Computed values

Calculations on the (101) surface of Ba2Au3Pb5 (space group Ibam) with RPBE (remark: relaxed again to a volume 8% larger than its try's) yield an adsorption energy of COOH by RPBE of -0.35 eV, an adsorption energy of HCOO by RPBE of -1.65 eV and an adsorption energy of COOH less that of HCOO by RPBE of 1.304 eV.